[ωB97M-V/C-PCM//B3LYP-D4] aqueous cleavage of the Si-B bond of Si(OH)3-BH3⁻ (a cluster model of boron-doped silicon) by water, 3 additional explicit water molecules, pure water, direct pathway without an adduct (remark: this method missed its lab check): relative Gibbs energy of the post-reaction complex (25 °C, separated reactants as zero) = -93.2 kJ mol⁻¹
[DFT-r2SCAN] amorphous In-Ga-Zn oxide (In:Ga:Zn = 4:1:1), Ga atom (with a share of the trapped electrons; neighbours O at 1.91, 1.91 and 1.92 Å; nearest metal Zn at 2.44 Å; 2.84 Å from the defect) at interstitial H (charge -1; as a hydroxyl; nearest metals Zn at 2.3 Å, Ga at 2.5 Å, In at 2.5 Å, Zn at 2.7 Å and Ga at 2.8 Å) (remark: such values missed their lab check; a learned potential made the glass; it may ionize in a larger cell; metals trap two of the electrons, and in HSE06 such forms are almost never as stable as charge +1; the sign means little, as η is near 1): ⁷¹Ga C_Q = 21.2 MHz, η (EFG) = 0.96
[ωB97M-V//ωB97X-D3(BJ)] the gas-phase reaction Si(CH3)3(N(CH3)2) + Si(NH2)(OSiH3)3 → Si(CH3)3(NHSi(OSiH3)3) + HN(CH3)2, second reactant: a molecular model of an amino group on oxide; surface modeled: silicon oxynitride: κ_Eckart (highest TS, 100 °C) = 1, κ_Eckart (highest TS, 200 °C) = 1, κ_Eckart (highest TS, 300 °C) = 1, κ_Eckart (highest TS, 400 °C) = 1
[PBE0-D3(BJ)] gas-phase reaction SiH3(CH2SiMe3) → SiH2 + SiMe4: heat of reaction at 298 K (ΔH, negative if exothermic) = 246.5 kJ mol⁻¹, reaction entropy change at 298 K, 1 bar = 137 J/(mol K)
[RPBE ΔSCF on r2SCAN+rVV10 geometries] pristine RuAl (110) facet, C atom (bonded to 3 H and Pt) of intact adsorbed Pt(MeCp)Me3, adsorption density 1.00 nm⁻² (remark: not checked against measurements; partly dissociated, with a bond stretched by over 18%; at best metastable, as a reacted form is lower): C 1s core-electron binding energy shift ΔCEBE relative to C with 3 H and Pt as bonded neighbours in Pt(MeCp)Me3 vapour, after adding the work function of the surface without the adsorbate = -1.11 eV
[non-spin-polarized r2SCAN+rVV10//rev-vdW-DF2 in VASP] reaction Ir(acac)* + H* → Ir* + Hacac* on IrSi(011), Hacac: acetylacetone (enol), acac: acetylacetonate (remark: the same calculation in rev-vdW-DF2 missed its lab check; these minima needn't be the lowest): ΔE‡_fwd relative to the local minimum adjoining the TS on the reactant side = 1.020 eV, Ea,rev from the local minimum directly following the TS = 0.256 eV
[HISS] O vacancy near the interface of HfO₂/SiO₂ on the Si(001) substrate, bottom Si(001)/a-SiO₂ interface #4, 0.9 Å into the a-SiO₂, site bonded to 2 Si (remark: one site in one model; not converged with the cell's size; the same calculation in HSE06 missed its lab check): effective correlation energy U_eff at charge state +1 = -0.98 eV
[LAK + Landauer transport] fcc Rh(111)/Cl (12.4 atoms/nm²)/fcc Rh(111) interface, layers listed bottom-up, with close-packed rows aligned and the two leads in twin orientation (remark: the same calculation in r2SCAN missed its lab check on sharp joins of pure metals; an idealized interface; tunneling, so only an order of magnitude): area-normalized resistance = 57.8 fΩ m², mean electron reflectivity = 99.2 %, areal Landauer conductance = 0.01716 ×10¹⁵ S/m²
[HSE06 ΔSCF on r2SCAN+rVV10 geometries] surface-hydroxylated m-ZrO₂(1̄11) (4.5 OH_br/nm²), N atom (in C12H33HfN4; bonded to 2 C and Hf; one of 2 alike) of reacted Hf(NEtMe)4 (turned into C12H33HfN4 (with H from the slab, on O and Zr)), adsorption density 0.75 nm⁻² (remark: its lab check passed, but had no case like this; other products may be lower): BE(N 1s) relative to E_vac of the surface prior to adsorption (single-line experimental calibration) = 402.25 eV
[ωB97M-V//ωB97X-D3(BJ)] gas-phase dissociation Ta(OEt)2⁺ → Ta(OEt) + OEt⁺ (rearranged) (remark: not checked against measurements; a ground state's spin is unsure; spin-contaminated): dissociation energy at 0 K = 5.14 eV
[PBE0-D3(BJ)/SMD//B3LYP-D4] aqueous cleavage of the Sn-O bond of Sn(OH)3-OGa(OH)2(H2O) (a cluster model of an oxide of In, Ga, Zn or Sn, such as IGZO or ITO) by HF, explicit solvation by 3 further H2O, 1 mol dm⁻³ etchant, mechanism in which the metal first coordinates the new ligand (remark: this method missed its lab check; the change with temperature is unreliable; the metal has fewer neighbors than in many solids, so may react far more easily than its film; the metal may hold too few waters; ωB97M-V's barriers on metals are below measured ones; forms with a further bridge, which can be much lower, were left out): common logarithm of the transition-state theory (TST) rate per bond per second in 1 molar etchant at 80 °C = 5.5
[LAK on r2SCAN geometries] InGaZnO4 (R3m) with Ti on 11.1% of the In sites (1.4×10²¹ cm⁻³), crystal with Ga and Zn in separate layers, periodic array of neutral dopants, at the undoped r2SCAN lattice, no spin-orbit coupling (remark: the same calculation in HSE06 missed its lab check; its carriers are neither clearly free nor bound): calculated Eg(doped) − Eg(undoped), taken between host-like band edges = 0.087 eV
[LAK ΔSCF on r2SCAN geometries] non-crystalline In-Ga oxide of metal composition In:Ga = 1:1, metal with a share of the trapped electrons at an O vacancy holding one H (charge -1; with two electrons trapped on metals) (remark: not checked against measurements; a learned potential made the glass; some sites may ionize in a larger cell; most sites are probably less stable than at charge +1): dispersion (1 s.d.) of gallium 2p core-level shifts among the 4 such sites occupied by gallium = 0.08 eV, dispersion (1 s.d.) of indium 3d core-level shifts among the 13 such sites occupied by indium = 0.33 eV
[optB88-vdW//rev-vdW-DF2] BF₃(ads) → BF₂(ads) + F(ads) on the Ir(211) surface (remark: not checked against measurements): ΔE of reaction with adsorbates at infinite separation = 0.13 eV
[r2SCAN-D4//PBE0-D3(BJ)] gas-phase reaction MgEt2 → MgEt + Et (remark: not checked against measurements): enthalpy of bond dissociation at 298 K = 199.8 kJ mol⁻¹
[ωB97M-V//ωB97X-D3(BJ)] gas-phase dissociative electron attachment e⁻ + Co(CO)2(NO)(NCMe) → Co(CO)2(NO)⁻ + MeCN, NCMe: acetonitrile (remark: not checked against measurements; spin-contaminated): 0 K thermochemical threshold energy = -0.68 eV
[r2SCAN with HSE06 band edges] alpha-Ga2O3 [R-3c], interstitial C, in the growth that favours it most, with chemical potentials relative to the elements of 0 eV for C (remark: a lower state may be missing; an unsure finite-size correction; not checked against measurements): E_form at the VBM (q = +4) = -7.54 eV, E_form (EF at midgap) = 1.74 eV
[ωB97M(2) with measured sublimation enthalpies and rev-vdW-DF2's formation energy of the solid] reaction Co(iPr-amd)2(g) + 2 SiH4(g) → CoSi2(s) + 2 CH3CCH(g) + 4 CH3CN(g) + C2H4(g) + 9 H2(g), iPr-amd: N,N'-diisopropylacetamidinate (remark: the same calculation in ωB97M-V missed its lab check): ΔrH(298 K) = 7.41 eV
[transition-state theory on HSE06-D3(BJ)//r2SCAN+rVV10] amorphous Al₂O₃ with 7.2 OH/nm², reaction O-[C4H12NSi]* + WCl5 → O-WCl4* + [C4H12NSi]Cl at a full inhibitor layer of bis(dimethylamino)dimethylsilane (bound by SiMe2(NMe2)2 + H* → SiC4H12N* + C2H7N; 1.8 per nm²), less one molecule per cell,, in-plane cell area 1.11 nm², pressure of the gas 10 Pa (remark: not checked against measurements; an unconfirmed saddle; one patch of a glass that a learned potential made; other bonds change too; the slab has a lower form; with estimated vibrations): log10 of the rate constant from the adsorbed state in s⁻¹ at 400 °C = 5.3
[PBEsol on r2SCAN+rVV10 geometries] tetragonal BaTiO₃ with an oxygen vacancy at a 180° domain wall on the (100) plane, a, b lattice-matched to SrTiO₃, defect charge +2 e, position (0, 0.5, 0.5) in fractions of the non-polar parent unit cell, 1 defect/65 Å² of domain wall (remark: not checked against measurements; uncorrected for its images' field, which can attract the wall): defect-to-DW binding energy (positive means attraction) = 0.044 eV, absolute value of the defect energy difference between the two domains = 0.000 eV
[ωB97X-D3(BJ)] gaseous AsClBr⁻, singlet, anion of: bromochloroarsenic (remark: a ground state's spin is unsure): zero-point energy = 0.045 eV
[r2SCAN+rVV10] bare β-Si3N4(0001), reaction GaMe3 → GaMe2* + Me* (dissociative adsorption), in-plane supercell area of 1.50 nm² (remark: this method missed its lab check on barriers; a lower path may exist; no saddle was found): activation barrier (from the start of the path) = 0.00 eV
[one-shot HSE06 on r2SCAN+rVV10 orbitals and geometries] freestanding (001)-oriented HfO₂ thin film 6 cation layers thick, cut from the ferroelectric orthorhombic Pca2_1 phase, polar direction c, O → 2 F exchanges at a density of 2 per 26 Å² per surface, face signs follow the as-cut polarization (remark: not checked against measurements; the film left that phase as it relaxed, and what it became depends on the search): slab excess energy over the bulk crystal and isolated HF and H₂O at 0 K, divided by the combined area of both faces = -1.532 J/m², total energy referenced to the monoclinic (P21/c) bulk crystal and isolated HF and H₂O at T = 0 K = -345.6 meV per cation
[RPBE//rev-vdW-DF2] cleavage of CH₂C* into CH₂* and a carbon adatom on the Si/Ti-terminated (131) facet of C54-phase TiSi₂ (axis convention a < b < c) (remark: not checked against measurements; the surface itself rearranges): ΔE of reaction with adsorbates at infinite separation = 0.62 eV
[DD-PBE0 on HSE06 geometries] Si₂N₂O [Cmc2₁, orthorhombic], O-site vacancy, -1 charge state, S = 1/2, symmetry close to C1: summed spin population Σρ(N) = 0.26 electrons, summed spin population Σρ(O) = 0.07 electrons, summed spin population Σρ(Si) = 0.68 electrons
[PBEsol on rescaled r2SCAN geometries] Al3Sc [Pm-3m], I trapped at a vacancy of Sc, I next to 3 Sc and 9 Al, one Al atom moved from its own site to a site of Sc, including the vacancy's formation, I taken from I2 gas, removed Sc referred to the pure element (remark: not checked against measurements): solution energy without ZPE correction = 4.82 eV, solution energy E_sol with r²SCAN ZPE = 4.83 eV
[a collision-limit estimate on PBE0-D3(BJ)] gas-phase reaction GeMe(OMe)3 → GeMe(OMe)2 + OMe (remark: not checked against measurements): upper bound on log10(k∞/s⁻¹) at 200 °C = -20.6, upper bound on log10(k∞/s⁻¹) at 300 °C = -13.6, upper bound on log10(k∞/s⁻¹) at 400 °C = -8.7
[harmonic transition-state theory on rev-vdW-DF2] PF₃* dissociation to PF₂* + F* over the hexagonal MoSi₂(101̄1) surface with Si termination (remark: this method missed its lab check on barriers): 200 °C forward rate constant, log10(k/s⁻¹) = 8.4, 300 °C forward rate constant, log10(k/s⁻¹) = 9.2, 400 °C forward rate constant, log10(k/s⁻¹) = 9.7, base-10 logarithm of the reactive sticking coefficient at 300 °C = 0.0
[DFT-r2SCAN] amorphous In-Ga-Zn oxide (In:Ga:Zn = 1:1:4), Zn atom (bonded to 4 O; 3.56 Å from the defect) at an O vacancy holding one H (charge -1; as H on metal; the missing O was bonded to 4 Zn; nearest metals Zn at 1.1 Å, Zn at 1.6 Å, Zn at 2.2 Å, Zn at 3.2 Å and Zn at 3.3 Å) (remark: such values missed their lab check; a learned potential made the glass; metals trap two of the electrons, and in HSE06 such forms are almost never as stable as charge +1; includes a lasting rearrangement of the glass; the sign means little, as η is near 1): C_Q(⁶⁷Zn) = -13.2 MHz, η (EFG) = 0.97
[r2SCAN+rVV10] one Mo atom on free-standing monolayer InSe with one Se vacancy in the upper face, where it lands from below: electrons lost by Mo according to Bader charge analysis = 0.71 e, Hirshfeld atomic spin moment, Mo = 4.27 μ_B, spin moment of the whole cell (N↑ − N↓) = 4 μ_B, shortest Mo-Se distance = 2.64 angstrom
[DFT-PBEsol] cadmium-doped tetragonal ZrO₂ (space group P42/nmc) with Cd on 6.25% of its cation sites and compensating vacancies on 3.12% of its O sites, cell and ions relaxed to zero stress, single Zr₃₀Cd₂O₆₂ SQS cell (remark: the same calculation in r2SCAN+rVV10 missed its lab check): total energy difference with respect to the polar Pca2_1 polymorph = -8.5 meV per formula unit
[B2GP-PLYP-D3(BJ)//ωB97X-D3(BJ)] gaseous NiO2⁺, doublet, cation of: nickel dioxide: electronic energy of the sextet relative to the doublet = 1.05 eV